Simulation summary

DFT (PBEsol) gives Zr2NiPd in Pmc21 a mean atomic volume of 17.4 A^3/atom.
DFT (r2SCAN) gives hafnia in Fm-3m (at the lattice parameters of NpO<sub>2</sub>) a ν<sub>H</sub> of 0.282. Measurements on unstrained HfO2 (phase not stated) find a Poisson's ratio of 0.25 (bulk value).
r2SCAN+rVV10 predicts that BaHfPb<sub>2</sub>O<sub>6</sub> in F-43m (remark: doubtful) has a harmonic mean of the directional hole effective masses of 1.792 m₀.
DFT (PBEsol) predicts that Ti<sub>6</sub>CoS<sub>2</sub> in P-62m (sheared by +3.6% between the [0001] and [1-100] axes) has an average DOS within approximately ±0.2 eV of the Fermi level of 0.679 states/eV per atom, an energy relative to the unstrained structure of 5.633 meV per atom and a shear stress component of 3.574 GPa.
PET-OMAD-S (machine-learned potential) predicts that PdAg2Se in Cmcm (-2.25% biaxial strain in the (001) plane) has a mean atomic volume of 17.4 A^3/atom.
DFT (r2SCAN) gives CuWO<sub>3</sub>F<sub>2</sub> in P2<sub>1</sub>/m (at a pressure of 4 GPa) a max. atomic spin moment m<sub>s</sub> of 0.742 μ_B.
DFT (r2SCAN) gives Sc<sub>3</sub>TlO in Pm-3m a bulk modulus of 108 GPa.
DFT (PBEsol) gives Sc<sub>5</sub>Fe<sub>4</sub>Pd in P4/mmm a heat of formation of -0.23 eV atom⁻¹.
HSE06@PBE gives lithium hydrogen selenide in Pmc2<sub>1</sub> (at the lattice parameters of LiHS) a calculated bandgap of 3.37 eV.
DFT-LDA gives CoCu in P-3m1 a magnetic moment per atom of 0.75 μB/atom.
BEEF-vdW gives Mn2Cu3 in I4/mmm (on the lattice of Mn2Au3) an average DOS within approximately ±0.2 eV of the Fermi level of 0.556 states/eV per atom, a DOS spin polarization near E<sub>F</sub> of -37.18 % and a max. atomic spin moment m<sub>s</sub> of 4.029 μ_B.
hybrid DFT (HSE06) predicts that NiCdC<sub>6</sub>N<sub>6</sub> in Fm-3m has a mean atomic volume of 21.9 A^3/atom.